At the r²SCAN level, a free-standing 1.3 nm diameter [100] nanowire of HfSi2 (Cmcm) (30 atoms per repeat, as Hf10Si20) shows a broken-bond fraction of the ideal bulk-truncated structure (bulk bonds ≤ 3.23 Å) of 20 % and a proportion of under-coordinated atoms in the unrelaxed, as-cut geometry of 57 %.
At the r²SCAN level, a freestanding NW (wire axis ∥ [100], D = 0.47 nm) of Al₃Hf (I4/mmm) (D0₂₂ phase, 4 atoms per 1D unit cell, Al₃Hf) shows a broken-bond fraction of the ideal bulk-truncated structure (bulk bonds ≤ 3.33 Å) of 58 % and a proportion of under-coordinated atoms in the unrelaxed, as-cut geometry of 100 %.
According to r²SCAN, a freestanding NW (wire axis ∥ [100], D = 0.81 nm) of Al₃Zr (I4/mmm) (D0₂₃-type, 12 atoms per period along the axis, Al₉Zr₃) has a broken-bond fraction of the ideal bulk-truncated structure (bulk bonds ≤ 3.4 Å) of 36 % and a proportion of under-coordinated atoms in the unrelaxed, as-cut geometry of 100 %.
At the r²SCAN level, a freestanding NW (wire axis ∥ [101̄0], D = 1.03 nm) of Pt₂Al₃ (P3̄m1) (38 atoms/cell, cell formula Al₂₂Pt₁₆) shows a broken-bond fraction of the ideal bulk-truncated structure (bulk bonds ≤ 3.09 Å) of 23 % and a proportion of under-coordinated atoms in the unrelaxed, as-cut geometry of 74 %.